Calculated properties

Crystal & Case & Method & Remark & ¹⁷O C_Q [MHz] \\
\hline
InGaZnO$_{4}$ with an amorphous structure & O atom (bonded to 1 In, 1 Ga and 2 Zn; 3.32 Å from the defect) at an O vacancy holding one H (charge -1; as H on metal; the missing O was bonded to 3 In and 1 Zn; nearest metals Zn at 1.6 Å, In at 1.9 Å, In at 2.4 Å, In at 2.4 Å and Ga at 3.5 Å) & LAK on r2SCAN geometries & such values missed their lab check; a learned potential made the glass; metals trap two of the electrons, and in HSE06 such forms are almost never as stable as charge +1 & 2.05 \\